With DFT-r2SCAN, we obtain for a Si dangling bond (backed by three Si) near the interface of SiO2 on Si0.75Ge0.25(001) strained to Si (0.8 Å into the Si0.75Ge0.25 from interface 2, total charge +1, reaction: Si-H → bare Si + H in a nearby bond) (remark: one path at one site in one model; the products have a lower arrangement; the same calculation in HSE06 missed its lab check) an energy of the final state relative to the neutral passivated site alone and a hole at the valence edge of Si0.75Ge0.25 of 1.99 eV.

With HISS, we obtain for a Si dangling bond (backed by two Si and one Ge) near the interface of HfO2/SiO2 on Si0.75Ge0.25(001) strained to Si (0.4 Å into the Si0.75Ge0.25 from interface 1, the upper (001) face of Si0.75Ge0.25 against SiO2, total charge +1, reaction: Si-H → bare Si + H in a nearby bond) (remark: one path at one site in one model; the products have a lower arrangement; the same calculation in HSE06 missed its lab check) an energy of the final state relative to the neutral passivated site alone and a hole at the valence edge of Si0.75Ge0.25 of 1.85 eV.